Simulation summary

At the HSE06-D3(BJ)//r2SCAN+rVV10 level, the reaction [C2H2N3]* + Ru(tmm)(CO)3 → [C2H2N3]Ru(tmm)(CO)2* + CO (Ru(tmm)(CO)3 = tricarbonyl(trimethylenemethane)ruthenium) at a full inhibitor layer of 1,2,4-triazole (bound by triazole + OH* → C2H2N3* + H2O; 3.4 per nm²) on amorphous SiO2 with 4.1 OH/nm² (1.45 nm² cell) (remark: not checked against measurements; an unconfirmed saddle; one patch of a glass that a learned potential made; the slab has a lower form) shows an energy of the transition state with respect to the separated reactants of 1.32 eV and a transition-state energy relative to the adsorbed state of 1.93 eV.
At the r2SCAN+rVV10 level, the reaction Hf(MeCp)2Me(OMe) → C14H19HfO* + H* (by C-H scission; Hf(MeCp)2Me(OMe) = methoxo(methyl)bis(methylcyclopentadienyl)hafnium) at a full inhibitor layer of butylphosphonic acid (bound by BuPO3H2 → PC4H10O3* + ½ H2; 5.4 per nm²) on bare W(110) surface (1.48 nm² cell) (remark: not checked against measurements; from a constrained structure, not a true saddle; the inhibitors move aside, over an unknown barrier) shows an energy of the transition state with respect to the separated reactants of 7.22 eV, a transition-state energy relative to the adsorbed state of 7.84 eV and a change in transition-state energy on inhibition, inhibited minus uninhibited, most favourable site on each surface of 10.15 eV.
According to rev-vdW-DF2//r2SCAN+rVV10, the reaction N-H* + Ru(EtCp)2 → N-Ru(EtCp)* + EtCpH (Ru(EtCp)2 = bis(ethylcyclopentadienyl)ruthenium) at a full inhibitor layer of dichlorodimethylsilane (bound by SiMe2Cl2 + H* → SiC2H6Cl* + HCl; 2.6 per nm²) on amorphous Si3N4 with 4.3×10¹⁴ cm⁻² NH2 and 4.3×10¹⁴ cm⁻² NH (1.16 nm² cell) (remark: not checked against measurements; a higher saddle may lie on the way; an unconfirmed saddle; its edge-sharing tetrahedra may be unusually reactive; one patch of a glass that a learned potential made; the slab has a lower form) has an energy of the transition state with respect to the separated reactants of 3.41 eV, a transition-state energy relative to the adsorbed state of 4.16 eV and a change in transition-state energy on inhibition, inhibited minus uninhibited, most favourable site on each surface of 1.78 eV.
According to rev-vdW-DF2//r2SCAN+rVV10, the reaction Mo(CO)6 → Mo(CO)5* + CO at a full inhibitor layer of acetic acid (bound by AcOH + OH* → C2H3O2* + H2O; 5.4 per nm²) on amorphous Al2O3 with 7.2 OH/nm² (1.11 nm² cell) (remark: not checked against measurements; a surface atom is drawn up, over an unknown barrier; an unconfirmed saddle; one patch of a glass that a learned potential made; the reference layer relaxed to a lower form; the slab has a lower form) has an energy of the transition state with respect to the separated reactants of 2.26 eV and a transition-state energy relative to the adsorbed state of 2.66 eV.